Q: What does PBEsol (partly with r²SCAN force constants) + T-matrix and Boltzmann transport give for H on O's site in alpha-Al2O3 [R-3c] (charge +1, no free-carrier scattering, 1e20 defects/cm³, averaged over directions) (remark: the same calculation in r2SCAN missed its lab check on dopants that give free carriers; the defect's scattering is probably a little low)?
A: The lattice thermal conductivity at 200 K is 60.5 W/(m K), the lattice thermal conductivity at 400 K is 23.5 W/(m K) and the lattice thermal conductivity at 600 K is 15.2 W/(m K).

Q: What does HSE06 (partly with r²SCAN force constants) + T-matrix and Boltzmann transport give for C on In's site in zinc-blende InP [F-43m] (charge +1, no free-carrier scattering, 1e20 defects/cm³) (remark: the same calculation in r2SCAN missed its lab check on dopants that give free carriers; the defect's scattering is probably a little low)?
A: The lattice thermal conductivity at 200 K is 37.3 W/(m K), the lattice thermal conductivity at 400 K is 21.9 W/(m K) and the lattice thermal conductivity at 600 K is 15.7 W/(m K).

Task: estimate the PBEsol (partly with r²SCAN force constants) + T-matrix and Boltzmann transport result for interstitial B in wurtzite AlN [P63mc] (charge +1, no free-carrier scattering, 1e20 defects/cm³, averaged over directions) (remark: the same calculation in r2SCAN missed its lab check on dopants that give free carriers; the defect's scattering is probably a little low).
Answer: lattice thermal conductivity at 200 K 215 W/(m K), lattice thermal conductivity at 400 K 110 W/(m K) and lattice thermal conductivity at 600 K 77.1 W/(m K)

Q: What does r²SCAN + T-matrix and Boltzmann transport give for a phosphorus-for-oxygen substitution (PO) in GaInO4Zn [R3m, rhombohedral] (ordered model, (3 Ga + 1 Zn)-coordinated O site, charge +1, P relaxed off the site, no free-carrier scattering, 1e20 defects/cm³, averaged over directions) (remark: this method missed its lab check on dopants that give free carriers; the defect's scattering is probably a little low; the real, disordered material conducts heat much less well)?
A: The lattice thermal conductivity at 200 K is 29.4 W/(m K), the lattice thermal conductivity at 400 K is 14.0 W/(m K) and the lattice thermal conductivity at 600 K is 9.37 W/(m K).